DFT results

According to SevenNet-0 (machine-learned potential), In$_2$Sr$_3$O$_5$Se (P4/mmm) has a bulk modulus of 71 GPa.
At the GFN1-xTB (tight binding) level, Ga$_6$NP$_4$As (P3m1) shows a bulk modulus of 68 GPa.
According to r2SCAN, IrFe$_6$Si (R$\bar{3}$m) (with the lattice vectors of Fe$_6$IrGa) has a bulk modulus of 156 GPa.
At the HSE06 level, Ga$_2$Ag$_3$Ni$_3$ (Pmmm) shows a bulk modulus of 132 GPa.